Computed values

Q: What does DFT (PBEsol) give for Co4NiRu (space group #12)?
A: The net spin moment is 1.32 μ_B/atom.

Q: What does HSE06 hybrid DFT give for IrMoTiO9 (space group #99) (remark: doubtful: the cell isn't fully relaxed)?
A: The V/N is 14.7 Å³ per atom.

Q: What does DFT (PBEsol) give for Sr2Ta2O7 (space group Cmc21) (+1% biaxial strain in the (001) plane)?
A: The strain energy is 2.227 meV per atom and the average in-plane stress (tensile positive) is 2.808 GPa.

Q: What does r2SCAN meta-GGA give for TiPdCuIn (space group F-43m)?
A: The formation enthalpy is -0.41 eV atom⁻¹.

Task: estimate the rVV10 result for SnZr2S2Se4 (space group #156).
Answer: calculated direct gap Eg,dir 0.723 eV

Task: estimate the PET-OMAD-S (machine-learned potential) result for BeK4AsP (space group #160).
Answer: bulk modulus K 17 GPa

Task: estimate the DFT (PBEsol) result for Hg4CdSe2Te3 (space group #119) (remark: without LO-TO splitting).
Answer: maximum zone-center phonon frequency (no LO-TO splitting) 157 cm⁻¹

Task: estimate the PBEsol+DMFT result for h-Al2Ti (+1.5% (100) biaxial strain).
Answer: calculated VBM–CBM gap 0.00 eV

Task: estimate the PBEsol+D3 result for C2H7N3O2 (space group #2).
Answer: calculated VBM–CBM gap 3.75 eV

Q: What does MACE-MPA-0 (machine-learned potential) give for Au7Cu (space group Fmmm)?
A: The V/N is 17.5 Å³ per atom.

Q: What does r2SCAN meta-GGA give for Cu2RhFe (space group #123)?
A: The mass density is 9.526 g/cm³, the average nearest-neighbor distance is 2.540 Å, the a is 3.592 Å, the unit-cell edge length c is 3.861 Å and the mean distance between the copper site and the 12 closest atoms is 2.605 Å.

Task: estimate the DFT-LDA result for MnMgTeO6 (space group #149) (2 GPa) (remark: not the ground state).
Answer: V/N 10.2 Å³ per atom

Task: estimate the MACE-MPA-0 (machine-learned potential) result for Sc5SeS4 (space group R-3m).
Answer: V/N 18.2 Å³ per atom

Task: estimate the r2SCAN meta-GGA result for Co2BiSbO8 (space group Immm) (remark: doubtful: it includes the strain energy of another functional's geometry).
Answer: formation enthalpy -1.20 eV atom⁻¹

Q: What does WC give for BaPtO3 (space group P63/mmc)?
A: The me* is 0.90 m_0.

Task: estimate the DFT (PBEsol) result for Fe4Co4PtNi (space group Amm2).
Answer: electronic density of states near the Fermi level (within about 0.2 eV) 1.100 states/eV per atom, spin polarization near the Fermi level -38.70 % and max. atomic spin moment ms 2.637 Bohr magnetons